DFT results

crystal  space group  system  functional  remark  result  lab value
GeCr2SiTe6  R3  isolated sheet, 4 monolayers  vdW-DF2  -  electron affinity 4.64 eV  -
WMoS2Se2  Cm  sheet, 2 layers  optB88-vdW  -  electron affinity 4.19 eV  -
In2GaAlO6  Cm  -  r2SCAN+D4  -  CBM effective mass 0.25 m_e  -
CdMnZnTe3  Imm2  (0 1 0) surface plane, 8.8 Å thick film  LDA  -  magnetic moment 0.83 Bohr magnetons per atom  -
Hf4N3  I4/mmm  point defect V_N× (site 2 of 2), supercell size: 35 atoms, chemical potential limit: Hf-rich  PBEsol  -  defect formation energy 0.19 eV  -
Hf2Zr4CN5  P3m1  point defect V_N× (site 5 of 5), 36-atom supercell, referenced to the pure elements  PBEsol  doubtful  defect formation energy 3.36 eV  -
Al2Se2ClBr  Pmm2  point defect Se_Cl×, biaxially strained by -1.2% in the (001) plane (ordered-cell indices), supercell of 24 atoms, chemical potentials of the pure elements  PBE+D3(BJ)  -  defect formation energy 2.06 eV  -
KScO2  R-3m  -  LDA  -  a-axis length 3.158 Å; unit cell dimension c 17.90 Å; density 3.740 g cm⁻³; average nearest-neighbor distance 2.247 Å; shortest interatomic distance 2.116 Å  a = 3.22, c = 18.3 Å (α-NaFeO2 type, powder), density = 3.46 g/cm³ (α-NaFeO2 type, powder)
cubic sodium tetraselenoantimonate  -  point defect V_Na×, simulation box of 32 atoms  PBEsol  -  average outward displacement of the defect's nearest neighbors 0.083 Å; max. displacement of host atoms 0.446 Å  -
WMoS3Te  P3m1  Se substituting for S (site 5 of 6), 1 in 18  LDA  doubtful: it includes the strain energy of another functional's geometry  substitutional energy 0.44 eV  -
Sb4SeSTe4  P1  point defect Bi_Te (site 1 of 4), substituted fraction x = 1/12  r2SCAN  -  a-axis length 4.210 Å; b-axis lattice constant 7.362 Å; unit cell dimension c 10.76 Å; average of the 3 shortest interatomic distances from the doping site 3.034 Å; change in average atomic volume -0.867 %  -
NiSi  Pmmn  (100) surface, 17.7 Å film  MACE-MPA-0 (machine-learned potential)  doubtful  E_surf 1.66 J/m2  -
GeBiSbSe4  R3m  -  LDA  -  calculated minimum vertical band gap 0.408 eV  -
Ta3B2  P4/mbm  point defect C_i×, simulation box of 30 atoms  PBE  -  density of states within about 0.4 eV of the Fermi energy 0.263 states/eV per atom  -
LaIrGe3  I4mm  (1 0 0) surface plane, 8.9 Å thick film  rev-vdW-DF2  -  density of states within about 0.2 eV of the Fermi energy 0.474 states/eV per atom  -
ZrNCl  R-3m  sheet, 1 layer  PET-OMat-S+D3(BJ) (machine-learned potential)  -  cleaving energy 0.29 J/m2  -
diamond cubic elemental silicon  -  (1 1 1) surface plane, slab thickness 6.3 Å, H-passivated  PBE  -  γ (relative to bulk and molecular H2) 0.110 J/m2  -
K2PtH4  I4/mmm  (1 0 0) surface plane, 8.5 Å thick film  PBE0@PBE  -  calculated minimum vertical band gap 4.758 eV  -
NbMoS2Se2  P-6m2  point defect Mo_Nb×, 24-atom supercell, referenced to the pure elements  PBE+D3(BJ)  -  defect formation energy 0.51 eV  -
Si3CGe2  I-4m2  (1 0 0) surface plane, 5.4 Å thick film  PBEsol  -  E_surf 1.10 J/m2  -
SrPbHfTiO6  Pmmm  -  SevenNet-0+D3(BJ) (machine-learned potential)  doubtful: the cell and its end members may not have kept one structure  Sr2HfTiO6–Pb2HfTiO6 mixing energy (P4/mmm endmembers as reference) -2.961 meV per atom  -
Cd3S2Se  P-3m1  (11-20) surface, 5.8 Å film  LDA  doubtful: it includes the strain energy of another functional's geometry  E_surf 0.89 J/m2  -
hexagonal zinc telluride  P6_3mc  (11-20) surface plane, 6.5 Å thick film  PBE  -  VBM depth below vacuum 5.49 eV  ZnTe (phase not stated): ionisation energy = 5.76 eV (photothreshold)
rhombohedral lithium metaniobate  R3c  point defect F_i×, simulation box of 40 atoms  LDA  -  max. displacement of host atoms 0.805 Å  -